Calculated properties

At the r2SCAN level, substitutional Pb on the Sn site (Pb_Sn) in SnAgLi2 in Fm-3m (site fraction 1/8) shows an electronic density of states near the Fermi level (within about 0.4 eV) of 0.264 states/eV per atom.